DFT results

formula & space group & system & theory & remark & substitution energy E_sub [eV] \\
\hline
akimotoite (magnesium metasilicate) & - & Ga substituting for Mg, 1 out of 14 & SevenNet-0+D3(BJ) (machine-learned potential) & doubtful: the cell isn't fully relaxed & 3.3 \\
CaNi5Al7 & C2 & Ga substituting for Al (next to 6 Al and 4 Ni), 1 out of 14 & DFT-HSE06 & - & 0.2 \\
In3Ga2AlN6 & P2 & P substituting for N (next to 2 Ga and 2 In), 1 out of 12 & DFT-PBEsol & doubtful: it relaxed to a cell whose proportions differ from the given one's by over 8% & 1.5 \\
Ca2PdCuP2 & P-6m2 & Zr substituting for Ca, 1 in 18 & DFT-HSE06 & doubtful & -0.3 \\
ZrMoSeTe3 & P3m1 & P substituting for Te (site 3 of 3), 1 out of 12 & PET-OMat-S (machine-learned potential) & doubtful: it includes the strain energy of another functional's geometry & 0.9 \\
stannite copper cadmium tin selenide & I-42m & vanadium substituting for Cu, 1 out of 8 & r2SCAN+D3(BJ) & doubtful: it includes the strain energy of another functional's geometry & 0.4 \\
zinc-blende beryllium sulfide & F-43m & Sn substituting for Be, 1 out of 27 & SevenNet-l3i5 (machine-learned potential) & - & 2.4 \\
RbK3Au2P2 & Pm & Ba substituting for K (site 2 of 3), 1 in 12 & PET-MAD-S 1.6 (machine-learned potential) & - & -0.7 \\
melilite-type dicalcium magnesium disilicate & - & Cu substituting for Mg, 1 out of 4 & MACE-MPA-0 (machine-learned potential) & - & 5.0 \\
BaSr2CaTe4 & P2/m & Bi substituting for Te (next to 2 Ba, 1 Ca and 3 Sr), 1 out of 16 & DFT-HSE06 & doubtful: it includes the strain energy of another functional's geometry & 3.0 \\
GeGa2O4 & Ama2 & Al substituting for Ga, 1 out of 12 & DFT-HSE06 & - & -2.9 \\
monoclinic gallium telluride & C2/m & Sn substituting for Te (site 3 of 3), 1 out of 18 & HSE06+D3(BJ) & doubtful: it includes the strain energy of another functional's geometry & 2.4 \\
Ruddlesden-Popper Ba2ZrO4 & - & Na substituting for Ba, 1 out of 10 & DFT-r2SCAN & doubtful & 4.8 \\
MgCd2S3 & P3m1 & Ga substituting for Cd (site 4 of 4), 1 out of 12 & PET-OMat-S+D3(BJ) (machine-learned potential) & - & 0.3 \\
orthorhombic MgGeN2 & Pna21 & P substituting for N (site 2 of 2), 1 in 16 & MACE-MPA-0 (machine-learned potential) & - & 1.9 \\
pseudobrookite-type aluminum titanate & - & Ru substituting for Ti, 1 out of 6 & DFT-HSE06 & - & 7.4 \\